DFT results

Formula  Symmetry  System  Method  Remark  Result
Ta4C5  I4/m  (001) biaxial strain, ε = -1%  SevenNet-l3i5 (machine-learned potential)  -  volume 12.0 Å³/atom
Mg2MnZnO4  P4mm  -  SevenNet-l3i5 (machine-learned potential)  not the ground state; without LO-TO splitting  highest zone-center phonon 502 cm-1